formula	symmetry	method	remark	magnetization M [Bohr magnetons per atom]
LiTi2O4	Imma	r2SCAN+U	-	0.00
WCoSi	Ama2	r²SCAN	the magnetic order is undecided	0.05
SrI (strontium monoiodide)	Ibam	r2SCAN+rVV10	-	0.00
V4FeOsSi2	Pm	r²SCAN	-	0.00
Na8Pd9Pb3	R-3m	PBE	-	0.00
CdSi4P4Cl2	P312	r2SCAN+rVV10	-	0.00
LiMnO3	C2/m	r2SCAN+U	-	0.00
Li3NbO4	P2/c	HSE06	-	0.00
Y3AlO6	Cmc2_1	r²SCAN	-	0.00
PtS2 (platinum(IV) sulfide)	Pbca	r2SCAN+D4	-	0.00
In2Pa(PF6)F6	R-3	r²SCAN	-	0.00
KFeNiAs2	I-4m2	r²SCAN	-	0.00
MgS2	Pa-3	HSEsol	-	0.00
Tl2PbO2	Pna21	r2SCAN+rVV10	-	0.00
YAuSn	R3m	r2SCAN+rVV10	-	0.00
NaLaAsH	P-6m2	PBE	-	0.00